{"compound": "AlNbO4", "space_group": "F-43m", "method": "DFT-r2SCAN", "ΔHf [eV atom⁻¹]": -2.98}
{"compound": "Ga2AlTe3", "space_group": "Cm", "method": "r2SCAN+rVV10", "ΔHf [eV atom⁻¹]": -0.42}
{"compound": "Li4UO5", "space_group": "I4/m", "system": "no spin", "method": "DFT-r2SCAN", "ΔHf [eV atom⁻¹]": -2.71, "measured": "Li4UO5 (I4/m): formation enthalpy = -2639.4 kJ/mol (298.15 K, solution calorimetry)"}
{"compound": "GdRhIn", "space_group": "P-62m", "method": "DFT-PBE", "ΔHf [eV atom⁻¹]": -0.73}
{"compound": "Ra2ScNbO6", "space_group": "P4mm", "method": "DFT-r2SCAN", "ΔHf [eV atom⁻¹]": -3.31}
{"compound": "K2Pt3Pb", "space_group": "P6_3/mmc", "method": "DFT-r2SCAN", "ΔHf [eV atom⁻¹]": -0.22}
{"compound": "ScMoReOs", "space_group": "F-43m", "method": "DFT-r2SCAN", "ΔHf [eV atom⁻¹]": -0.18}
{"compound": "Li3Sc2S4Cl", "space_group": "R-3m", "method": "DFT-r2SCAN", "ΔHf [eV atom⁻¹]": -2.03}
{"compound": "AgSe2", "space_group": "Pnnm", "method": "DFT-r2SCAN", "ΔHf [eV atom⁻¹]": -0.09}
{"compound": "MgOsSi", "space_group": "I4mm", "method": "DFT-r2SCAN", "ΔHf [eV atom⁻¹]": -0.32}
{"compound": "Rb2Li3Mn3O8", "space_group": "P222", "method": "r2SCAN+U", "ΔHf [eV atom⁻¹]": -1.86}
{"compound": "MnGe5As2", "space_group": "P3m1", "method": "DFT-r2SCAN", "ΔHf [eV atom⁻¹]": -0.03}
{"compound": "thortveitite-type Mn2P2O7", "method": "DFT-r2SCAN", "ΔHf [eV atom⁻¹]": -2.34}
{"compound": "AgCu(SeO3)2", "space_group": "P21/c", "method": "DFT-r2SCAN", "ΔHf [eV atom⁻¹]": -0.67}
{"compound": "MnZrF6", "space_group": "Imma", "method": "DFT-r2SCAN", "ΔHf [eV atom⁻¹]": -3.53}
{"compound": "NbMnNi2Sb2", "space_group": "P-4m2", "method": "DFT-r2SCAN", "ΔHf [eV atom⁻¹]": -0.31}
{"compound": "Au2SnBi", "space_group": "P-6m2", "method": "DFT-r2SCAN", "ΔHf [eV atom⁻¹]": -0.06}
{"compound": "BeNi2O5", "space_group": "P3m1", "method": "r2SCAN+rVV10", "ΔHf [eV atom⁻¹]": -1.41}
{"compound": "NdSiTe3", "space_group": "R-3", "method": "DFT-PBE", "ΔHf [eV atom⁻¹]": -0.75}
{"compound": "LiBaSb", "space_group": "P4/nmm", "method": "HSEsol", "ΔHf [eV atom⁻¹]": -1.12}
{"compound": "CrCl3", "space_group": "P6_3/mcm", "method": "r2SCAN+U+rVV10", "ΔHf [eV atom⁻¹]": -1.38, "measured": "CrCl3 (phase not stated): formation enthalpy = -133 kcal/mol (298 K)"}
{"compound": "Lu2S3", "space_group": "Pnma", "method": "r2SCAN+rVV10", "ΔHf [eV atom⁻¹]": -2.31}
{"compound": "K2PdAs2", "space_group": "Cmcm", "method": "DFT-r2SCAN", "ΔHf [eV atom⁻¹]": -0.44}
{"compound": "CsAgCl2", "space_group": "P4/mmm", "method": "DFT-r2SCAN", "ΔHf [eV atom⁻¹]": -1.38}
{"compound": "Mg2NiIrO6", "space_group": "R3", "method": "r2SCAN+U", "ΔHf [eV atom⁻¹]": -1.80}
{"compound": "LiScBr2", "space_group": "P63/mmc", "method": "DFT-r2SCAN", "ΔHf [eV atom⁻¹]": -1.30}
{"compound": "InMo3Se3", "space_group": "P6_3/m", "method": "DFT-r2SCAN", "ΔHf [eV atom⁻¹]": -0.52}
{"compound": "ScRh3B", "space_group": "P6_3/mmc", "system": "no spin", "method": "DFT-r2SCAN", "ΔHf [eV atom⁻¹]": -0.64}
{"compound": "Cs4Ca4Br7Cl5", "space_group": "Pm", "method": "DFT-PBE", "ΔHf [eV atom⁻¹]": -2.14}
{"compound": "Ti6Al2CO", "space_group": "P4/mnc", "method": "DFT-r2SCAN", "ΔHf [eV atom⁻¹]": -1.00}
{"compound": "LaRh3Ge2", "space_group": "P6/mmm", "method": "DFT-r2SCAN", "ΔHf [eV atom⁻¹]": -0.89}
{"compound": "tetragonal TiIr", "method": "DFT-r2SCAN", "ΔHf [eV atom⁻¹]": -0.93}